According to DFT (r2SCAN), AlS (P2/m) (temperature: 300) has a lattice thermal conductivity in its best direction at 300 K by the Boltzmann equation in r2SCAN of 21.01 W/(m K), a mean lattice thermal conductivity with one isotope of each element at 300 K by the Boltzmann equation in r2SCAN of 10.81 W/(m K), a share of the heat-carrying phonons' scattering that is by four-phonon collisions at 300 K by the Boltzmann equation in r2SCAN of 7.9 %, a free path beyond which half of the heat is carried at 300 K by the Boltzmann equation in r2SCAN of 56.9 nm, a lattice thermal conductivity along a at 300 K by the Boltzmann equation in r2SCAN of 8.60 W/(m K) and a lattice thermal conductivity along b at 300 K by the Boltzmann equation in r2SCAN of 21.01 W/(m K). According to r2SCAN+rVV10, Os1 S6 V2 (P63/mcm) (temperature: 300) has a lattice thermal conductivity in its best direction at 300 K by the Boltzmann equation in r2SCAN of 50.84 W/(m K), a mean lattice thermal conductivity with one isotope of each element at 300 K by the Boltzmann equation in r2SCAN of 35.31 W/(m K), a share of the heat-carrying phonons' scattering that is by four-phonon collisions at 300 K by the Boltzmann equation in r2SCAN of 2.0 %, a free path beyond which half of the heat is carried at 300 K by the Boltzmann equation in r2SCAN of 176.4 nm, a lattice thermal conductivity along a at 300 K by the Boltzmann equation in r2SCAN of 50.84 W/(m K) and a lattice thermal conductivity along b at 300 K by the Boltzmann equation in r2SCAN of 50.84 W/(m K). At the DFT (r2SCAN) level, Be2 Ge1 O4 (I-42m) (temperature: 300) shows a lattice thermal conductivity in its best direction at 300 K by the Boltzmann equation in r2SCAN of 78.33 W/(m K), a mean lattice thermal conductivity with one isotope of each element at 300 K by the Boltzmann equation in r2SCAN of 67.89 W/(m K), a share of the heat-carrying phonons' scattering that is by four-phonon collisions at 300 K by the Boltzmann equation in r2SCAN of 2.0 %, a free path beyond which half of the heat is carried at 300 K by the Boltzmann equation in r2SCAN of 146.3 nm, a lattice thermal conductivity along a at 300 K by the Boltzmann equation in r2SCAN of 53.99 W/(m K) and a lattice thermal conductivity along b at 300 K by the Boltzmann equation in r2SCAN of 53.99 W/(m K). In the lab, B2O3 (amorphous) shows a thermal conductivity of 0.58 W/(m K) (300 K). At the DFT (r2SCAN) level, β-boron oxide (temperature: 300) shows a lattice thermal conductivity in its best direction at 300 K by the Boltzmann equation in r2SCAN of 117.49 W/(m K), a mean lattice thermal conductivity with one isotope of each element at 300 K by the Boltzmann equation in r2SCAN of 112.42 W/(m K), a share of the heat-carrying phonons' scattering that is by four-phonon collisions at 300 K by the Boltzmann equation in r2SCAN of 2.2 %, a free path beyond which half of the heat is carried at 300 K by the Boltzmann equation in r2SCAN of 163.9 nm, a lattice thermal conductivity along a at 300 K by the Boltzmann equation in r2SCAN of 117.49 W/(m K) and a lattice thermal conductivity along b at 300 K by the Boltzmann equation in r2SCAN of 98.41 W/(m K).